First-principles data

Formula; Symmetry; Functional; Mean bond length between the Na site and its 3 nearest neighbours [Å]
NaSnH; P2₁/m; PBEsol; 2.461